Task: estimate the HSE06 + SOC result for holes in Ba2Lu2O5 (space group P4/mmm).
Answer: highest power factor over relaxation time (300 K) 21 ×10¹⁰ W/(m K² s), highest power factor over relaxation time (600 K) 57 ×10¹⁰ W/(m K² s) and highest power factor over relaxation time (900 K) 74 ×10¹⁰ W/(m K² s)

Q: What does r2SCAN+rVV10 give for HgAuI3 (space group P-1, No. 2)?
A: The quadrupole coupling size (Au) is 479 MHz and the highest NQR line (Au) is 240 MHz.

Q: What does G0W0 from PBE give for bismuth copper oxyselenide (space group P4/nmm, No. 129) (r2SCAN-optimized structure)?
A: The computed least direct gap is 1.08 eV.

Task: estimate the r2SCAN + SOC result for La2CuAlS5 (space group Cmc21, No. 36).
Answer: undoped carriers of each sign (600 K) 1.9e+14 per cm³

Task: estimate the r2SCAN+U result for MgVO3 (space group P-1, No. 2).
Answer: field gradient Vzz (Mg) -0.88 ×10²¹ V/m², field gradient's asymmetry (Mg) 0.55, quadrupole coupling size (Mg) 4.21 MHz, highest NQR line (Mg) 1.20 MHz, field gradient Vzz (V) 3.79 ×10²¹ V/m² and field gradient's asymmetry (V) 0.54

Q: What does DFT-r2SCAN give for SrPtZn6 (space group P4/mmm, No. 123)?
A: The field gradient Vzz (Pt) is 4.46 ×10²¹ V/m² and the field gradient's asymmetry (Pt) is 0.00.

Q: What does r2SCAN + SOC give for Sc4FePt3 (space group P4/mmm)?
A: The orbital moments (spins along c, Fe) is 0.063 μB and the orbital moments (spins along [110], Fe) is 0.062 μB.

Task: estimate the r2SCAN + SOC result for TaMn2Pt9 (space group P4/mmm, No. 123).
Answer: orbital moments (spins along c, Ta) -0.008 μB, orbital moments (spins along c, Mn) 0.026 μB, orbital moments (spins along a, Ta) -0.006 μB and orbital moments (spins along a, Mn) 0.026 μB